single Ir atom adsorbed on Ag(111) by RPBE (remark: the same calculation in r2SCAN+rVV10 missed its lab check on metal adatoms) → E_ads (vs. isolated atom, negative = bound) -2.596 eV
gaseous InMe2(OtBu)⁺, doublet, cation of: (tert-butoxo)dimethylindium by ωB97X-D3(BJ) → Hirshfeld charge q(In) 0.75 e, Hirshfeld fragment charge per coordinated methyl group -0.04 e, net Hirshfeld charge on the OtBu ligand 0.34 e, Hirshfeld atomic spin population of indium 0.01, Hirshfeld fragment spin population per methyl ligand 0.01, Hirshfeld spin on the OC(CH3)3 fragment 0.97
amorphous InGaZnO4, O atom (neighbours Ga at 1.90 Å (which has 5 O), Zn at 1.98 Å (3 O), In at 2.19 Å (4 O), In at 2.42 Å (4 O); 2.84 Å from the defect) at an O vacancy (charge +1; the missing O was bonded to 2 In, 1 Ga and 1 Zn; nearest metals Zn at 2.2 Å, In at 2.2 Å, In at 2.4 Å, Ga at 2.8 Å and Zn at 3.2 Å) by r²SCAN (remark: a learned potential made the glass; it may ionize in a larger cell; this form is never the stable one in HSE06) → s-like net spin within the atom's PAW radius 0.012 electrons, α minus β p-electron population in the atom's PAW sphere 0.054 electrons
amorphous In-Ga-Zn oxide (In:Ga:Zn = 1:3:6), O atom (bonded to 1 Ga and 3 Zn; to 1 Ga and 2 Zn without the defect; 2.63 Å from the defect) at interstitial H (charge -1; as H on metal; nearest metals Zn at 1.6 Å, Zn at 1.7 Å, Ga at 2.3 Å, Zn at 2.8 Å and In at 3.1 Å) by HSE06 on r2SCAN geometries (remark: such values missed their lab check; a learned potential made the glass; usually not the lowest form at this charge) → electric quadrupole coupling constant C_Q of the O-17 nucleus 4.51 MHz
gas-phase dissociation SiMe2(nPr) → SiMe(nPr) + CH3 by B2GP-PLYP-D3(BJ)//ωB97X-D3(BJ) (remark: not checked against measurements) → bond dissociation energy (BDE) at 0 K 2.67 eV
amorphous HfO2 with 6.7 OH per nm², reaction [CH3O3S]* + HfCl4 → Cl* + [CH3O3S]HfCl3* at a full inhibitor layer of methanesulfonic acid (bound by MeSO3H + OH* → CH3SO3* + H2O; 4.2 per nm²), less one molecule per cell,, 1.19 nm² cell by rev-vdW-DF2//r2SCAN+rVV10 (remark: not checked against measurements; one patch of a glass that a learned potential made; other bonds change too; the reference layer relaxed to a lower form) → E_TS − E(separated reactants) -0.20 eV, barrier height measured from the adsorbed state 0.75 eV, reaction energy from the separated reactants to the adsorbed products -0.57 eV
the fcc Ir(001) / 3.4 O atoms per nm² / fcc Ir(001) junction, listed from the bottom up, close-packed rows parallel by GGA-PBEsol (remark: the same calculation in r2SCAN missed its lab check; an idealized interface; the parted faces rebuild) → W_sep,min 5.01 J m-2
Sr–Tc pair (neutral atoms, isolated), pair energy minus the sum of the isolated-atom energies, lowest state found by scalar-relativistic LDA (remark: not checked against measurements) → two-body interaction energy at 2.2 Å separation -1.753 eV, two-body interaction energy at 2.4 Å separation -1.923 eV
GaN (space group P63mc), Si on N's site at the extrinsic stacking fault on (0001), charge -1 by HSE06 on r2SCAN geometries (remark: not checked against measurements) → dopant segregation energy at the site closest to the fault plane, taken from the side of the polar fault with the lower dopant energy, negative values meaning segregation is favored -0.054 eV, dopant segregation energy at the most favorable site near the fault, taken from the side of the polar fault with the lower dopant energy, negative values meaning segregation is favored -0.082 eV
partially F-terminated AlN(0001) (three F to every four top Al atoms), Cl atom (bonded to Al of the surface; accepting an H bond from F) of reacted HCl (split into Cl (on Al) and H (on F)), coverage 1.00 × 10¹⁴ cm⁻² by PBEsol ΔSCF on r2SCAN+rVV10 geometries (remark: not checked against measurements; the slab has an unscreened polarization field; other products may be lower) → Cl 2p3/2 core-electron binding energy shift (ΔCEBE) relative to Cl bound to H in an isolated HCl molecule -1.73 eV
gas-phase dissociative ionization e⁻ + Sn(O)Me2 → Sn(O)Me + CH3⁺ + 2 e⁻ by ωB97M-V//ωB97X-D3(BJ) (remark: not checked against measurements) → thermodynamic threshold (T = 0 K) 12.04 eV
Cl atom transfer from adsorbed SiCl3I to the Si-terminated TaSi2(10-12) surface, leaving SiCl2I* by harmonic transition-state theory on rev-vdW-DF2 (remark: this method missed its lab check on barriers) → log10(k_f/s⁻¹) at 200 °C 8.1, log10(k_f/s⁻¹) at 300 °C 8.9, log10(k_f/s⁻¹) at 400 °C 9.4, log10 k_b (s⁻¹ per site, unit coverages) at 300 °C -3.0, common logarithm of the reaction probability per molecule striking the surface from the gas at 300 °C -4.0